DFT results

When Y₂Fe in #140 is calculated with a learned potential, on a structure that the potential relaxed and DFT didn't, the volume by a learned potential, on a structure that it relaxed and DFT didn't is 24.21 Å³ per atom, the formation energy by a learned potential, on a structure that it relaxed and DFT didn't is 0.113 eV per atom and the energy above rivals by a learned potential, on a structure that it relaxed and DFT didn't is 129 meV per atom.